Calculated properties

Task: estimate the PBE result for FeCo in R-3m.
Answer: electronic DOS in a window of about ±0.2 eV centered on the Fermi energy 1.083 states/eV per atom, mean Fermi speed 2.872 10⁵ m/s, DOS spin polarization near EF -63.89 % and maximum local spin moment 2.537 μB
Experiment gives Fe0.5Co0.5 (B2, Pm-3m) an ordered moment of 3 μB (for Fe, ordered alloy, approximate value, polarised neutron diffraction).

Task: estimate the r²SCAN result for the Sn4As3 (10-11) surface in R-3m (10.6 Å film).
Answer: work function Φ 4.6 eV

Q: What does PET-MAD-S 1.6 (machine-learned potential) give for ScCsBr3 in Pm-3m?
A: The volume is 32 Å³ per atom.

Task: estimate the PBEsol result for a gold dopant on a lead site (Au_Pb) in MgPbSSe in R3m (1 in 7).
Answer: lattice constant a 3.966 Å, lattice parameter c 20.25 Å, avg. dopant–NN distance (6 neighbors) 2.700 Å and relative change in mean atomic volume 0.372 %

Q: What does r²SCAN+rVV10 give for a neutral oxygen-site vacancy (V_O) (site 1 of 4) in ordered Hf0.5Zr0.5O2 in Pc (24-atom cell, from the pure elements) (remark: doubtful: it includes the strain energy of another functional's geometry)?
A: The formation energy E_f is 6.9 eV.

Task: estimate the PBEsol result for In2Ag9Au in Cmmm.
Answer: electronic DOS in a window of about ±0.4 eV centered on the Fermi energy 0.289 states/eV per atom

Q: What does Stillinger-Weber (force field) give for the ordered ZnS0.75Se0.25 (11-20) surface in P3m1 (9.6 Å film)?
A: The E_surf is 1.1 J m-2.

Task: estimate the PBE+D3(BJ) result for ordered Hf0.25Ti0.5Zr0.25S2 in P2/m.
Answer: average distance between Hf and its 6 nearest neighbours 2.520 Å and average distance between Ti and its 6 nearest neighbours 2.440 Å

Q: What does PBE give for a tungsten dopant on a titanium site (W_Ti) in Ir2TiZn in Fm-3m (7.69% W) (remark: doubtful)?
A: The electronic DOS in a window of about ±0.4 eV centered on the Fermi energy is 0.290 states/eV per atom.

Q: What does PBE give for the (100) surface of ZrO2 in Pca21 (5.3 Å film)?
A: The E_surf is 1.0 J m-2.
When ZrO2 (monoclinic, P21/c) is measured, the mean surface energy is 1.9 J/m² (surface enthalpy, derived from experimental data).

Q: What does PBE+D3(BJ) give for Pt3TiSSe7 in P3m1?
A: The lattice constant a is 3.698 Å and the lattice parameter c is 20.40 Å.

Q: What does r²SCAN give for a lead dopant on a molybdenum site (Pb_Mo) in ordered W0.5Mo0.5Pt in Pmm2 (1 in 8)?
A: The ΔE_sub is 2.4 eV.